DFT-r2SCAN predicts that PuFe2AsN in Cmcm, no. 63 has a magnetic moment of 0.22 μB per atom. r²SCAN+rVV10 predicts that Na3NdEr2Te6 in C2/m, no. 12 has a nearest neighbours (Er–Te) of 3.06 Å, a nearest neighbours (Na–Te) of 3.15 Å and a nearest neighbours (Nd–Te) of 3.15 Å. DFT-r2SCAN gives Fr2RaNb2O7 in C2/m, no. 12 a gap slope with pressure of -88.5 meV/GPa, a calculated gap slope with log volume of 3.13 eV, a calculated least direct gap slope with log volume of 3.50 eV and a hydrostatic bulk modulus of 35.3 GPa. DFT-r2SCAN predicts that CuZn2Ga in P4/mmm, no. 123 has a width of hyperbolic range of 0.00 eV and a mean interband ε2 from 800 to 2500 nm of 45.